Formula & Space group & Case & Method & Remark & Harmonic vibrational frequency shift on substituting ³⁰Si for the defect's ²⁸Si [cm⁻¹] \\
\hline
wurtzite gallium nitride & P6$_3$mc & Mg-on-Ga substitution paired with a Si-on-Ga substitution, charge 0, C1 symmetry, local vibrational mode: the 4th highest of 9, mainly a stretch of N-Si & DFT-r2SCAN & may lie within the host's longitudinal optical band & -4.4 \\